DFT results

| Crystal | Symmetry | Theory | Mean surface energy of the equilibrium shape [J/m²] | Share of the equilibrium shape on its main form of face [%] | Flatness of the equilibrium shape | Elongation of the equilibrium shape | Sphericity of the equilibrium shape | Formation energy of a 5 nm particle [eV per atom] |
|---|---|---|---|---|---|---|---|---|
| Cu2 Na1 Ni4 Pt1 Sr4 | P-3m1 | r²SCAN+rVV10 | 0.57 | 59 | 2.93 | 1 | 0.76 | 0.036 |
| indium vanadium oxide InV3O8 | P2_1/m | r²SCAN | 0.17 | 62 | 4.13 | 1.14 | 0.64 | -2.277 |